2×1-reconstructed Si0.5Ge0.5(100) surface, one Cl per dimer atom, etch step (*GeCl)(*Si)2SiCl + Cl(g) → (*Si)2SiCl2 + *GeCl• (Cl• breaking the Si-Ge dimer bond, from the Si side), at a site where one Si atom starts bonded to Cl at 2.05, Si at 2.35, Si at 2.36, Ge at 2.47 Å, 1.22 nm² cell; r2SCAN+rVV10 (remark: one random arrangement of the alloy); length of the new Si-Cl bond in the product: 2.07 Å